Formula  Space group  Case  Method  Remark  Te-C bond length (2 nearest C atoms) [Å]  Spring constant along the Te–C axis for each of the 2 nearest C atoms [eV/Å²]  Te–C distance (3rd nearest C atom) [Å]  Spring constant for stretching between tellurium and the 3rd closest carbon atom [eV/Å²]  Te–C distance (4th nearest C atom) [Å]  Bond-stretching force constant k between Te and its 4th closest C atom [eV/Å²]
C  Fd-3m  Te on C's site, charge +1, 1 unpaired electron  hybrid DFT (HSE06)  from a small supercell, whose images affect the defect strongly  1.88  31.4  1.89  24.6  1.91  29.0